First-principles data

[DD-PBE0] substitutional nitrogen impurity (N_O) in an amorphous oxide of In and Ga in the atomic ratio 3:1, O site, d(O–Ga) = 1.89, 1.98 Å and d(O–In) = 2.15, 2.45 Å in the defect-free cell, EF = E_CBM, chemical potentials from ½N₂ and ½O₂ (remark: a learned potential made the glass; not checked against measurements, and a related check on crystals missed; a single hole may be bound too weakly; one site in one model): formation energy of the defect in the 0 charge state = 4.77 eV
[TASK on r²SCAN geometries] monoclinic β-Ga₂O₃ (C2/m) with 1.67% of the Ga atoms replaced by Zr (6.3×10²⁰ cm⁻³), ordered array of neutral impurities, 6 nearest-neighbor O, pure host's r2SCAN lattice, spin-orbit coupling neglected (remark: not checked against measurements): Fermi level relative to the conduction band minimum = 0.762 eV
[DD-r²SCAN] monoclinic InGaZnO₄ in P2/m, Al_{Ga}-V_{O}, cation-ordered structure, O site coordinated by 1 Ga + 3 In, average distance 2.15 Å, total magnetic moment 1 μB for q = +1 and 0 μB for q = 0, metastable configuration for q = 0 (remark: one charge is never the lowest (negative U); the pair isn't bound at some charges; such barriers missed their lab check, and real ones can be far lower): classical barrier to electron trapping by the defect in charge state +1, from configuration-coordinate curves = 0.02 eV, Marcus barrier for electron capture in charge state +1 = 0.03 eV, classical hole capture barrier at charge 0 from the configuration coordinate diagram = 1.54 eV, Marcus barrier for valence-band hole capture by the 0 charge state = 1.84 eV
[RPBE//rev-vdW-DF2] surface reaction RuCl₂(CO)₃(ads) + AlCl₂(ads) → RuCl(CO)₃(ads) + AlCl₃(ads) on Al-terminated RuAl(100) (remark: this method puts whole depositions too far uphill): ΔrE for separately adsorbed species = -0.88 eV
[scalar-relativistic CCSD(T)] P + Sb system (two neutral atoms in free space), lowest electronic state found, head-on collision, vs. center-of-mass energy (remark: not checked against measurements): internuclear separation at closest approach for E = 1000 eV = 0.566 Å
[r²SCAN+rVV10] carbon-doped oxide (SiCOH) with two CH3 for every three Si (amorphous Si₂₇C₁₈O₄₅H₅₄ model), one CO molecule, bottleneck of one cell, d(center–nearest atom) = 2.22 Å in the unperturbed host, guest–host d_min = 2.38 Å for C···H (remark: not checked against measurements; the glass is a bond-switching model; a lower path may be missing; the top is approximate, as no saddle converged): permeation activation energy EP (maximum along the most favorable pathway through the glass, measured from the free gas) = 0.03 eV, diffusion energy barrier ΔE_diff (top of the easiest pathway through the glass, with the lowest-energy site as zero) = 0.34 eV, zero-point energy (ZPE) correction to the energy barrier for permeation = 0.03 eV
[HSE06 on r²SCAN+rVV10 geometries] 180° domain boundary on (213̄0) in wurtzite BN, IDB* inversion domain boundary, kinks every 2½ unit cells, wall step by motion of these kinks, biaxial strain of -2% normal to the c axis (remark: not checked against measurements; small changes of the gap are unreliable): theoretical band gap (of a single domain, on the supercell's k-mesh) = 6.40 eV, theoretical band gap (with the walls, on the supercell's k-mesh) = 6.45 eV, ΔE_VBM relative to a single domain = -0.01 eV, CBM relative to the single-domain CBM = 0.04 eV
[r²SCAN-D4//ωB97X-D3(BJ)] gas-phase dissociative ionization e⁻ + MoCpF2 → MoF2 + Cp⁺ + 2 e⁻ (remark: not checked against measurements; a ground state's spin is unsure): thermodynamic threshold energy at 0 K = 11.65 eV
[PBEsol ΔSCF on r²SCAN+rVV10 geometries] (111) surface of TiN with a full oxygen overlayer where the next nitrogen layer would lie and hydrogen on every third oxygen atom, C atom (in C4H12N, which has no bond to the surface; bonded to 2 H and 2 C; one of 2 alike) of reacted BuNH2 (turned into C4H12N (with H from the slab, with no bond to the surface)), 1.08 nm⁻² coverage (remark: not checked against measurements; an idealized termination; other products may be lower; the hole is probably overscreened in this small cell; a charge-transfer final state, so the main line may lie higher): core-level C 1s binding-energy shift (relative to C bonded to 2 H and 2 C in gaseous BuNH2, 1.52 and 1.52 Å from its heavy neighbours, after adding the adsorbate-free surface's work function) = -0.58 eV
[r²SCAN on r²SCAN+rVV10 geometries] hydroxyl-terminated wurtzite ZnO(0001) with bridging OH at a surface density of 5.6 nm⁻², S atom (in SH; bonded to H, and to Zn of the surface; accepting an H bond from O) of reacted H2S (split into SH (on Zn) and H (on O)), 0.92 nm⁻² coverage (remark: the slab has an unscreened polarization field; other products may be lower): ground-state QTAIM charge of S = -0.50 e, QTAIM charge of S in the presence of the core hole, including the hole's charge = -0.28 e, extra electrons in the adsorbate's Bader volumes with the core hole relative to the ground state (overestimate of charge transfer) = 0.31
[r²SCAN-D4//ωB97X-D3(BJ)] reaction Mo(PF₃)₂(g) → Mo(PF₃)(g) + PF₃(g) (remark: not checked against measurements; a ground state's spin is unsure): bond strength (BDE, 0 K) = 1.64 eV
[rev-vdW-DF2] loss of one O atom from adsorbed WOF₄ to the surface, forming WF₄* and O*, on Si-terminated WSi₂(112) in the tetragonal phase (remark: this method puts whole depositions too far uphill; the surface itself rearranges): ΔrE for separately adsorbed species = -0.56 eV
[r²SCAN] Ni replacing Al at the (101)[010] STGB in θ-CuAl₂, on an Al site at a distance of 1.9 Å from the grain boundary plane, 1 solute atom per 0.92 nm² of boundary (remark: not checked against measurements; a lower structure of the clean boundary exists): solute binding energy relative to a substitutional site in bulk CuAl₂, negative if bound = -0.35 eV
[HSE06 ΔSCF on r²SCAN geometries] amorphous indium gallium zinc oxide with an atomic ratio of In:Ga:Zn = 1:4:1, O atom (of a hydroxyl; neighbours Ga at 2.01 Å (which has 5 O), Ga at 2.12 Å (6 O), In at 2.26 Å (5 O); H at 0.989 Å; 0.99 Å from the defect) at interstitial H (charge +1; as a hydroxyl; nearest metals Ga at 2.4 Å, Ga at 2.5 Å, Ga at 2.6 Å, Ga at 2.6 Å and In at 2.7 Å) (remark: a learned potential made the glass; without the cell's charged background, about 0.2 eV higher per unit of positive charge): O 1s core-level shift (CLS) from the mean O binding energy in the pristine film = 1.53 eV
[PBEsol on r²SCAN geometries] extra copper atom in amorphous SiO₂ with an OH content of one group per six Si atoms, q = -1, midgap Fermi level, mean over the most stable site in each supercell (remark: not checked against measurements; the glass is a bond-switching model): insertion energy relative to bulk Cu = 3.44 eV, dissolution energy with respect to a free Cu atom = -0.64 eV
[transition-state theory on ωB97M-V//PBE0-D3(BJ)] gas-phase reaction MoI4 + SiH4 → MoHI3 + SiH3I (remark: not checked against measurements; oxidative addition wasn't searched): log10 of the pseudo-first-order rate coefficient (s⁻¹) at 200 °C under 100 Pa of the co-reactant = -6.6, log10 of the pseudo-first-order rate coefficient (s⁻¹) at 300 °C under 100 Pa of the co-reactant = -4.9, log10 of the pseudo-first-order rate coefficient (s⁻¹) at 400 °C under 100 Pa of the co-reactant = -3.7
[PBEsol at r²SCAN's lattice] 4H-SiC, Si_{C}-Fᵢ, 4H host, defect with charge +1 and Cs point-group symmetry: mean separation of the defect's fluorine atom from 2 neighbouring silicon atoms = 1.679 Å, length of the shortest Si–F bond at the defect center = 1.666 Å
[GGA-PBEsol] (0001)-oriented α-Al₂O₃ with a bare surface, band of the antisymmetric deformation of CH3 bonded to N (mixed with the antisymmetric deformation of CH3 bonded to Si; 4 modes per cell) at the reacting site after the step SiMe3(NMe2) → SiMe3* + NMe2*, 1.4 nm² per periodic cell (remark: not checked against measurements; the product may have lower forms): integrated IR absorption intensity per cell, polarised along the surface normal = 11 km/mol
[PBEsol on r²SCAN geometries] Nb4N3 in I4/mmm, Nb migration by the vacancy mechanism, self-diffusion (remark: not checked against measurements; activation energies built on it missed their lab check): activation energy for migration within the (001) plane = 3.15 eV, Em (3D), upper bound = 4.35 eV
[RPBE] tetragonal Zr₂Si in I4/mcm, Clᵢ defect (remark: not checked against measurements): formation energy relative to the most stable Cl site in the extreme Zr-rich limit, where a native defect has zero formation energy = 3.79 eV, formation energy relative to the most stable Cl site in the extreme Si-rich limit, where a native defect has zero formation energy = 0.89 eV, formation energy relative to the most stable Cl site, at the midpoint of the chemical potential range = 1.95 eV
[rev-vdW-DF2] Mg_Si in RhSi(011) (MnP type, Si termination, depth 4.2 Å), c > a > b cell setting: height of Mg relative to the top atomic plane of the clean surface = -4.24 Å, Mg displacement from the ideal lattice site = 0.09 Å, Mg–Rh nearest-neighbour distance = 2.51 Å, Mg–Si nearest-neighbour distance = 2.71 Å, net Bader charge of Mg = 1.47 e, greatest distance moved by a host atom = 0.18 Å
[ωB97M-V/C-PCM//B3LYP-D4] aqueous oxidation of the Si-C bond of Si(OSiH3)3-CH3 (a cluster model of a low-k organosilicate) by peracetic acid, 1 M etchant, +3 explicit H2O, multi-step oxidation (remark: this method missed its lab check): Gibbs free energy of association of the separated reactants into the reactant complex at 25 °C = 33.0 kJ/mol, relative Gibbs energy of the intermediate adduct (25 °C, separated reactants taken as zero) = 98.4 kJ/mol, G_rel of the product complex (25 °C, reference: infinitely separated reactants) = -304.9 kJ/mol
[RPBE] Mo substituting for Ti at the (011) twin boundary in C54 TiSi2, 0.88 solute atoms per nm², with a the shortest axis and c the longest (remark: not checked against measurements; the solute's site lies off the boundary plane): segregation energy relative to the equivalent site in bulk TiSi₂ (negative if bound), most stable site = 0.06 eV
[HSE06 on r²SCAN geometries] hexagonal ZnS in P6₃mc, (112̄0) IDB*, rigidly shifted along the boundary plane from the ideal structure, periodicity 30 Å (remark: not checked against measurements): theoretical bandgap of the fault-free crystal = 3.443 eV
[r²SCAN+rVV10] rs-GaN with 16.7 cation% Sc, fully relaxed, single Ga₄₀Sc₈N₄₈ SQS: lattice constant a = 4.263 Å
[a collision-limit estimate on ωB97M(2)//PBE0-D3(BJ)] the gas-phase reaction InHI2 → InI2 + H (remark: not checked against measurements): upper-bound log10 k(p→∞) at 200 °C, with k in s⁻¹ = -13.1, upper-bound log10 k(p→∞) at 300 °C, with k in s⁻¹ = -7.9, upper-bound log10 k(p→∞) at 400 °C, with k in s⁻¹ = -4.3
[LC-ωPBE-D3(BJ)/SMD//B3LYP-D4] the aqueous cleavage of the Si-Ge bond of Si(SiH3)2(OH)-GeH3 (a cluster model of SiGe) by water, 3 further explicit waters, in pure water, direct path with no adduct (remark: this method missed its lab check; ωB97M-V's barriers for Ge and SiGe are far above those from measured etch rates): Gibbs free energy barrier at 25 °C (largest rise from the reactants or any preceding minimum) = 91.4 kJ/mol, log10 of the Eyring rate constant per bond (s⁻¹) in pure water at 25 °C = -3.2
[HSE] SiO₂/Si(111) interface, Si atom (bonded to 1 O at 1.67 Å and 3 Si at 2.33 to 2.42 Å; 1.0 Å into the Si from the interface) in a stack (remark: one small model of the interface): IAO atomic charge of silicon in the electronic ground state = 0.58 e
[CCSD(T)//ωB97X-D3(BJ)] gas-phase dissociative electron attachment e⁻ + ReO3(OMe) → ReO2(OMe)⁻ + O (remark: not checked against measurements; a large triples correction): thermodynamic threshold energy at 0 K = 4.22 eV
[PBEsol on r²SCAN+rVV10 geometries] free-standing wurtzite (P6_3mc) AlN(0001) slab with 6 cation layers, (2×2) surface cell of 33 Å², F⁻ added to the positive face and H⁺ to the negative face, 4 of each (remark: not checked against measurements; unsure, as the film's gap is nearly or fully closed in r2SCAN+rVV10; includes the effect of the field from its faces' net charge): slab energy in excess of the bulk crystal and free HF at 0 K, divided by the total area of both surfaces = 0.079 J/m2, total energy minus the energies of bulk wurtzite (B4, P63mc) and isolated HF at 0 K = 13.7 meV per cation, E(products) − E(reactants) per pair of charges put on the faces when the bare slab takes up HF = -3.674 eV
[B2GP-PLYP-D3(BJ)//ωB97X-D3(BJ)] reaction IrO(OH)(g) → IrO(g) + OH(g) (remark: not checked against measurements; a ground state's spin is unsure): bond strength (BDE, 0 K) = 4.66 eV
[B2GP-PLYP-D3(BJ)//ωB97X-D3(BJ)] reaction Ni(C₂H₄)(CO)₂(g) → Ni(CO)₂(g) + C₂H₄(g) (remark: not checked against measurements): bond strength (BDE, 0 K) = 1.56 eV